DFT results

| Crystal | Symmetry | Theory | Remark | Result |
|---|---|---|---|---|
| CaRuB | P4/nmm, No. 129 | DFT-PBEsol | doubtful | elastic constant C11 142.4 GPa; elastic constant C12 38.46 GPa; ν_H 0.205 |
| KGaTe2 | I-42d, No. 122 | SevenNet-0 (machine-learned potential) | doubtful: the cell is unstable against strain in DFT | elastic constant C11 32.10 GPa; elastic constant C12 16.66 GPa; elastic constant C13 12.49 GPa; elastic constant C33 15.57 GPa; elastic constant C44 6.43 GPa |
| TiPt2Cu | P4/mmm, No. 123 | EAM (force field) | - | elastic constant C11 161.0 GPa; elastic constant C12 184.1 GPa; elastic constant C13 159.3 GPa; elastic constant C33 241.8 GPa; elastic constant C44 62.30 GPa |
| RbAgF2 | R-3m | PET-MAD-S 1.6 (machine-learned potential) | - | elastic constant C11 17.83 GPa; elastic constant C12 13.96 GPa; elastic constant C13 24.92 GPa; elastic constant C33 71.33 GPa; elastic constant C44 -0.54 GPa |
| Mg4Sc3TiRh4Pt4 | P-42m | PET-OMAD-S (machine-learned potential) | - | elastic constant C11 135.0 GPa; elastic constant C12 160.7 GPa; elastic constant C13 115.0 GPa; elastic constant C33 191.3 GPa; elastic constant C44 72.67 GPa; highest Γ-point phonon frequency of the simulation cell 342.8 cm-1 |
| Ca4FeO5 | I4/m, No. 87 | MACE-MPA-0 (machine-learned potential) | - | elastic constant C11 137.5 GPa; elastic constant C12 138.1 GPa; elastic constant C13 65.57 GPa; elastic constant C33 199.1 GPa; elastic constant C44 67.80 GPa |
| SrYO2I | I4mm, No. 107 | DFT-PBEsol | - | elastic constant C11 113.7 GPa; elastic constant C12 32.66 GPa; elastic constant C13 18.63 GPa; elastic constant C33 52.37 GPa; elastic constant C44 -6.01 GPa |
| HfRh6SiP3 | P-6, No. 174 | PET-MAD-S 1.6 (machine-learned potential) | - | elastic constant C11 320.3 GPa; elastic constant C12 124.1 GPa; elastic constant C13 132.7 GPa; elastic constant C33 229.7 GPa; elastic constant C44 -62.37 GPa |